VZrInAl [P4mm]; PET-OMAD-S (machine-learned potential); elastic constant C44 93.56 GPa; Poisson's ratio (Hill average) 0.295; longitudinal speed of sound in a polycrystal 5.281 km/s; transverse speed of sound in a polycrystal 2.849 km/s; elastic Debye temperature 364.3 K
AlIrLu [P-62m]; PET-OMat-S (machine-learned potential); elastic constant C44 52.97 GPa; Poisson's ratio (Hill average) 0.366; longitudinal speed of sound in a polycrystal 3.842 km/s; transverse speed of sound in a polycrystal 1.766 km/s; elastic Debye temperature 224.2 K
In6P2AsSb3 [P3m1]; DFT (PBEsol); elastic constant C44 19.04 GPa; Poisson's ratio (Hill average) 0.298; Vickers hardness (empirical estimate) 3.538 GPa; longitudinal speed of sound in a polycrystal 3.875 km/s; transverse speed of sound in a polycrystal 2.077 km/s; elastic Debye temperature 221.4 K
Al4InNP4 [R3m]; PET-OMat-S (machine-learned potential); elastic constant C44 34.48 GPa; Poisson's ratio (Hill average) 0.338; Vickers hardness (empirical estimate) 4.528 GPa; longitudinal speed of sound in a polycrystal 6.346 km/s; transverse speed of sound in a polycrystal 3.140 km/s; elastic Debye temperature 388.6 K
CoRhSr2N [P4/mmm]; MACE-MPA-0 (machine-learned potential); elastic constant C44 20.15 GPa; Poisson's ratio (Hill average) 0.297; longitudinal speed of sound in a polycrystal 4.142 km/s; transverse speed of sound in a polycrystal 2.227 km/s; elastic Debye temperature 264.6 K
LaYO2Te [I4mm]; SevenNet-0 (machine-learned potential); elastic constant C44 13.63 GPa; Poisson's ratio (Hill average) 0.324; longitudinal speed of sound in a polycrystal 4.046 km/s; transverse speed of sound in a polycrystal 2.064 km/s; elastic Debye temperature 249.1 K
RhCs2Br5 [P4/mmm]; SevenNet-0 (machine-learned potential); elastic constant C44 3.32 GPa; Poisson's ratio (Hill average) 0.311; longitudinal speed of sound in a polycrystal 1.912 km/s; transverse speed of sound in a polycrystal 1.001 km/s; elastic Debye temperature 97.69 K
Cu4Pd3Rh [I4/mmm]; MACE-MPA-0 (machine-learned potential); elastic constant C44 99.08 GPa; Poisson's ratio (Hill average) 0.363; longitudinal speed of sound in a polycrystal 4.425 km/s; transverse speed of sound in a polycrystal 2.050 km/s; elastic Debye temperature 287.3 K